## cubic Ge [Fd-3m, cubic], interstitial Fe at the intrinsic stacking fault on (111), charge state 0
PBEsol on rescaled r2SCAN geometries (VASP) results
remark: not checked against measurements
segregation energy at the lowest-energy site in the fault (negative = bound): -0.168 eV

## hydroxylated α-cristobalite SiO2(101) (single silanols, 4.9 OH/nm²), Hf atom (in a molecule with no bond to the surface; bonded to 4 N) of intact adsorbed Hf(NEtMe)4, adsorbed at a surface density of 0.61 × 10¹⁴ per cm²
PBEsol ΔSCF on r2SCAN+rVV10 geometries results
remark: its lab check passed, but had no case like this; its calibration, in a metal, may not carry over; at best metastable, as a reacted form is lower; less sure for a transition metal in a compound
Hf 4f7/2 binding energy (referenced to the vacuum level of the adsorbate-free surface, calibrated to one measured line): 20.06 eV

## Σ5 (210)[001] symmetric tilt grain boundary in bcc Fe
r2SCAN results
remark: this method missed its lab check; r2SCAN probably overstates its magnetism
grain-boundary energy, γ_GB: 1.425 J m⁻²
excess volume per unit area: 0.33 Å

## low-density non-crystalline InGaZnO4 (mass density 4.75 g/cm³), Zn atom (neighbours O at 1.86, 1.88 and 1.91 Å; nearest metal Ga at 3.06 Å; 4.64 Å from the defect) at an O vacancy holding two H (charge +1; as H2; the missing O was bonded to 1 Ga and 2 Zn; nearest metals Ga at 1.8 Å, Zn at 2.6 Å, Zn at 2.8 Å, In at 3.1 Å and Ga at 3.7 Å)
r2SCAN results
remark: not checked against measurements; a learned potential made the glass; the structure isn't a minimum in HSE06; the isotropic part lacks core polarization; this form is never the stable one in HSE06
a_iso(⁶⁷Zn): 20.1 MHz
principal ⁶⁷Zn HFCC (smallest in magnitude): 19.2 MHz
⁶⁷Zn hyperfine tensor eigenvalue of second-largest magnitude: 20.0 MHz
zinc-67 principal hyperfine parameter A of largest magnitude: 21.3 MHz